Calculations on the (Cl_O–Ta_Zr) defect complex in baddeleyite (ZrO2) (charge +1, spin 1/2, on the O site with 3 Zr at a mean 2.09 Å, about C1 symmetry, nucleus: Zr with 7 O at 2.04 to 2.25 Å, 3.34 Å from the atom with the most spin) with DD-PBE0 on HSE06 geometries (remark: not checked against measurements) yield a ⁹¹Zr quadrupole coupling constant C_Q of -26.9 MHz.

With PBEsol on HSE06 geometries, we obtain for the (F_O–Y_Hf) defect complex in HfZrO4 (space group Pc) (polar orthorhombic phase, Hf and Zr in alternate (001) planes, charge -1, spin 1/2, on the O site with 1 Hf and 2 Zr at a mean 2.11 Å, about C1 symmetry, nucleus: Zr with 6 O at 2.11 to 2.39 Å and 1 F at 2.18 Å, with the most spin) (remark: not checked against measurements; this charge is never the stable one) a ⁹¹Zr quadrupole coupling constant C_Q of 22.0 MHz.